α-Al2O3(0001) bearing 5.1 terminal OH and 5.1 bridging OH per nm² (hydroxylated), reaction O-H* + Si2Cl6 → O-Si(SiCl3)Cl2* + HCl (first ligand exchange; SiCl3 = trichlorosilyl), lateral cell size 1.37 nm² | r2SCAN+rVV10 | TS bond length of the new H-Cl bond 1.88 angstrom | TS bond length of the new Si-O bond 1.73 angstrom | TS bond length of the scissile O-H bond 1.03 angstrom | TS bond length of the scissile Si-Cl bond 2.54 angstrom